{"compound": "gaseous RuH", "system": "name: ruthenium monohydride", "method": "r2SCAN-D4//ωB97X-D3(BJ)", "remark": "not checked against measurements; not a one-electron transition, so may not be a spectrum's first strong band", "first vertical ionization energy [eV]": 8.33}
{"compound": "gaseous GaCl3(NCMe)", "system": "name: (acetonitrile)trichlorogallium", "method": "B2GP-PLYP-D3(BJ)//ωB97X-D3(BJ)", "remark": "not checked against measurements", "first vertical ionization energy [eV]": 10.56, "adiabatic ionisation energy [eV]": 9.89, "adiabatic EA with the anion optimized to a complex of weakly interacting fragments [eV]": 1.43, "VDE of the anion (dissociated into weakly bound fragments) [eV]": 3.68}
{"compound": "gaseous VCl3(NHMe)", "system": "name: trichloro(methylamido)vanadium", "method": "B2GP-PLYP-D3(BJ)//ωB97X-D3(BJ)", "remark": "not checked against measurements; the double hybrid and the other functionals disagree; spin-contaminated", "first vertical ionization energy [eV]": 7.10}
{"compound": "gaseous MnF4", "system": "name: manganese tetrafluoride", "method": "B2GP-PLYP-D3(BJ)//ωB97X-D3(BJ)", "remark": "not checked against measurements; the double hybrid and the other functionals disagree; spin-contaminated", "first vertical ionization energy [eV]": 14.07}
{"compound": "gaseous HfCp(NMe2)3", "system": "name: (cyclopentadienyl)tris(dimethylamido)hafnium", "method": "r2SCAN-D4//ωB97X-D3(BJ)", "remark": "not checked against measurements", "first vertical ionization energy [eV]": 6.56, "adiabatic ionisation energy [eV]": 6.43}
{"compound": "gaseous GaH3(py)", "system": "name: trihydrido(pyridine)gallium", "method": "B2GP-PLYP-D3(BJ)//ωB97X-D3(BJ)", "remark": "not checked against measurements", "first vertical ionization energy [eV]": 9.41, "adiabatic ionisation energy [eV]": 8.37, "vertical electron affinity (VEA) [eV]": 0.10, "adiabatic electron affinity Eea [eV]": 0.50, "anion VDE [eV]": 0.72}
{"compound": "gaseous Zr(NMe2)3", "system": "name: tris(dimethylamido)zirconium", "method": "B2GP-PLYP-D3(BJ)//ωB97X-D3(BJ)", "remark": "not checked against measurements", "first vertical ionization energy [eV]": 5.17, "adiabatic ionisation energy [eV]": 5.07}
{"compound": "gaseous SiH2(NMe2)", "system": "name: (dimethylamido)dihydridosilicon", "method": "PBE0-D3(BJ)//ωB97X-D3(BJ)", "remark": "not checked against measurements", "first vertical ionization energy [eV]": 7.10, "adiabatic ionisation energy [eV]": 6.38, "vertical electron affinity (VEA) [eV]": 0.27, "adiabatic electron affinity Eea [eV]": 0.99, "anion VDE [eV]": 1.79}
{"compound": "gaseous Ti(NMe2)(OH)2", "system": "name: (dimethylamido)dihydroxotitanium", "method": "B2GP-PLYP-D3(BJ)//ωB97X-D3(BJ)", "remark": "not checked against measurements", "first vertical ionization energy [eV]": 6.47, "adiabatic ionisation energy [eV]": 6.35}
{"compound": "gaseous Si(NH2)(OMe)3", "system": "name: aminotrimethoxysilane", "method": "B2GP-PLYP-D3(BJ)//ωB97X-D3(BJ)", "remark": "not checked against measurements", "first vertical ionization energy [eV]": 9.88, "adiabatic ionisation energy [eV]": 8.94}
{"compound": "gaseous Fe(PF3)", "system": "name: (trifluorophosphine)iron", "method": "B2GP-PLYP-D3(BJ)//ωB97X-D3(BJ)", "remark": "not checked against measurements; a ground state's spin is unsure", "first vertical ionization energy [eV]": 6.66, "adiabatic ionisation energy [eV]": 6.52}
{"compound": "gaseous Sn(O2CH)", "system": "name: (formato)tin", "method": "CCSD(T)//ωB97X-D3(BJ)", "remark": "not checked against measurements", "first vertical ionization energy [eV]": 7.00, "adiabatic ionisation energy [eV]": 6.88, "vertical electron affinity (VEA) [eV]": 0.57, "adiabatic EA (anion rearranges during geometry optimization) [eV]": 0.98, "VDE (rearranged anion) [eV]": 1.55}
{"compound": "gaseous WF4", "system": "name: tungsten tetrafluoride", "method": "ωB97M-V//ωB97X-D3(BJ)", "remark": "not checked against measurements", "first vertical ionization energy [eV]": 10.10, "adiabatic ionisation energy [eV]": 9.06, "vertical electron affinity (VEA) [eV]": 1.40, "adiabatic electron affinity Eea [eV]": 2.03}
{"compound": "gaseous TaOF3", "system": "name: trifluorooxotantalum", "method": "PBE0-D3(BJ)//ωB97X-D3(BJ)", "remark": "not checked against measurements", "first vertical ionization energy [eV]": 12.60, "adiabatic ionisation energy [eV]": 11.72, "adiabatic electron affinity Eea [eV]": 0.92, "anion VDE [eV]": 2.34}
{"compound": "gaseous Nb(OEt)2", "system": "name: diethoxoniobium", "method": "r2SCAN-D4//ωB97X-D3(BJ)", "remark": "not checked against measurements", "first vertical ionization energy [eV]": 6.92, "adiabatic ionisation energy [eV]": 6.45, "vertical electron affinity (VEA) [eV]": 0.21, "adiabatic electron affinity Eea [eV]": 0.25, "anion VDE [eV]": 0.25}
{"compound": "gaseous SiH3(NiPr2)", "system": "name: (diisopropylamino)silane (DIPAS)", "method": "r2SCAN-D4//ωB97X-D3(BJ)", "remark": "not checked against measurements", "first vertical ionization energy [eV]": 7.75, "adiabatic ionisation energy [eV]": 7.40}